Formula, Space group, Theory, Mass density [g/cm^3], Decomposition energy ΔE_d (compound minus competing phases) [meV atom⁻¹], Cohesive energy of the solid [eV/atom], Total DOS at the Fermi energy [per eV per atom]
CsPd3PtTe2, Amm2, DFT-r2SCAN, 8.46, 57, 3.77, 0.49